wurtzite aluminium nitride (#186), iron incorporated on the aluminum sublattice (FeAl), charge +1, spin 2, about C3v symmetry / DD-PBE0 on HSE06 geometries / net spin on all the Al atoms: 0.12 electrons / net spin on all the Fe atoms: 3.67 electrons / net spin on all the N atoms: 0.21 electrons
alpha-Al2O3 (R-3c), Ca on Al's site next to Ge on Al's site, charge -1, spin 1/2, about C3 symmetry / DD-PBE0 on HSE06 geometries (remark: this charge is never the stable one) / net spin on all the Al atoms: 0.02 electrons / net spin on all the Ca atoms: 0.00 electrons / net spin on all the Ge atoms: 0.41 electrons / net spin on all the O atoms: 0.57 electrons